Q: What does r²SCAN+rVV10 give for Na₃YPu₂Te₆ in #12?
A: The Y-site Vzz is -0.157 ×10²¹ V/m² and the η of the EFG at Y is 0.38.

Q: What does DFT-r2SCAN give for Zr2CuZn in P4/mmm?
A: The stiffness coefficient c11 is 165 GPa, the stiffness coefficient c12 is 83.0 GPa, the stiffness coefficient c13 is 107 GPa, the stiffness coefficient c33 is 140 GPa, the stiffness coefficient c44 is 42.2 GPa and the stiffness coefficient c66 is 8.2 GPa.

Q: What does DFT-r2SCAN give for Mg₅Au in #189?
A: The occupation n_5d per Au atom is 9.8 and the Au 5d-band center vs. EF (occupied states) is -5.01 eV.

Q: What does r²SCAN+rVV10 give for La₄CBiTe in #63?
A: The N_5p(EF) of Te in states/(eV·Te atom) is 0.058.

Q: What does DFT-r2SCAN give for La₃Cu₄P₄ in #71?
A: The N_5d(EF) of La in states/(eV·La atom) is 0.90, the N_4f(EF) of La in states/(eV·La atom) is 0.096, the N_3d(EF) of Cu in states/(eV·Cu atom) is 0.091 and the N_3p(EF) of P in states/(eV·P atom) is 0.18.

Task: estimate the r²SCAN+rVV10 result for La₆CSe₃S₂ in #12.
Answer: C_abs/V of a small sphere in water (400–700 nm) 15 μm²/μm³ and C_abs/V of a small sphere in water (700–1350 nm) 24 μm²/μm³

Q: What does DFT-r2SCAN give for Sr₅O(PO₄)₃ in #176?
A: The average QTAIM atomic volume of Sr is 16.7 Å3, the average QTAIM atomic volume of P is 2.8 Å3 and the average QTAIM atomic volume of O is 16.2 Å3.

Q: What does r²SCAN+rVV10 give for C₁₂H₁₂FeO₆ in #14?
A: The nearest-neighbour H–O distance is 0.97 angstrom, the nearest-neighbour H–C distance is 1.08 angstrom, the nearest-neighbour C–O distance is 1.27 angstrom, the shortest C–C distance is 1.35 angstrom and the nearest-neighbour Fe–O distance is 2.06 angstrom.

Q: What does DFT-r2SCAN give for YHfCo₄ in #216?
A: The unscreened Drude plasma frequency ħω_p is 3.45 eV, the ħω of the lowest plasmon is 15.32 eV, the solar absorptance αs (opaque) is 39 %, the visible light transmittance of a 10 nm film is 15 % and the average imaginary part of the interband relative permittivity (800–2500 nm) is 42.

Task: estimate the DFT-r2SCAN result for BaPd₂P₃ in #14.
Answer: Ba-site Vzz -13.7 ×10²¹ V/m², η of the EFG at Ba 0.20, size of the Ba NMR quadrupolar coupling CQ 78.5 MHz and maximum barium nuclear quadrupole resonance (NQR) frequency 39.5 MHz

Task: estimate the DFT-r2SCAN result for YIrGa₃ in #221.
Answer: wavelength at the reflectance minimum 400 nm and reflectance at the dip 46 %

Task: estimate the r²SCAN+U result for La₂CuMnO₆ in #12.
Answer: occupation n_3d per Mn atom 4.8, manganese 3d band centre (filled states only, valence band top at zero) -4.03 eV, occupation n_2p per O atom 4.9 and oxygen 2p band centre (filled states only, valence band top at zero) -2.65 eV

Task: estimate the DFT-HSE06 result for Na₂Al₂O(BO₃)₂ in #9.
Answer: computed energy gap 6.35 eV

Q: What does r²SCAN+U give for double perovskite Ca₂FeSbO₆?
A: The Néel temperature is 19 K, the TMF is 49 K, the paramagnetic Curie–Weiss temperature is -133 K, the magnon energy bandwidth is 9.6 meV and the maximum magnon velocity is 5.7 km/s.
When it is measured, the Néel temperature is 31 K.

Task: estimate the r²SCAN+rVV10 result for C₅H₆N₂O₂S in #2.
Answer: G-modulus 5.1 GPa, modulus of elasticity in tension 13.7 GPa, transverse contraction ratio 0.34, density ρ 1.70 g/cm³, bulk modulus of elasticity 13.2 GPa and universal elastic anisotropy index 5.5

Task: estimate the DFT-r2SCAN result for Y₆BiAs₂S₃ in #12.
Answer: DOS(EF) (with SOC) 0.34 per eV per atom